Calculated properties

Experiment gives Pt3Fe (Cu3Au type, Pm-3m) an ordered moment of 3.3 μB (for Fe, 0 K, saturation moment).
Task: estimate the OFR2 result for Pt₃Fe (P4/mmm, no. 123).
Answer: average DOS within approximately ±0.4 eV of the Fermi level 0.873 states/eV per atom and largest single-site spin moment (m_max) 3.367 Bohr magnetons

Task: estimate the DFT (PBEsol) result for a boron-on-carbon substitution (B(C)) (next to 6 Hf) in Al₂Ti₃Hf₂C₃ (R3m, no. 160) (1/12 substitution).
Answer: average DOS within approximately ±0.4 eV of the Fermi level 0.361 states/eV per atom